HSE06@PBE predicts that Si$_3$C$_2$Ge in C222$_1$ has a computed band gap of 1.0 eV. Experiment gives bulk MgO (Fm-3m) a band gap of 7.83 eV. r²SCAN predicts that a (001)-oriented MgO surface (film thickness 12.5 Å) has a computed band gap of 4.3 eV.